Computed values

| Crystal | Symmetry | Case | Method | Calculated energy gap [eV] | expt. |
|---|---|---|---|---|---|
| EuGe2-type barium disilicide | - | +1.5% isotropic strain within the (0001) plane | HSE | 0.00 | unstrained BaSi2 (orthorhombic): band gap 1.3 eV (polycrystal, resistivity vs temperature) |
| La₂GeMoO₈ | I4̄ | - | revM06 | 6.06 | - |